compound	symmetry	functional	result
hexagonal CsZr3N4	No. 194	r²SCAN+rVV10	atomic volume 14.6 Å³ per atom
rhombohedral CaZrN2	No. 166	r2SCAN	bulk modulus B 175 GPa